* Pb<sub>4</sub>ZnSnHg<sub>2</sub>Te<sub>8</sub> in C2/m, No. 12: r2SCAN (remark: doubtful: the cell and its end members may not have kept one structure) energy of mixing from Pb2SnHgTe4 and Pb2ZnHgTe4 in the P2/m structure 4.335 meV/atom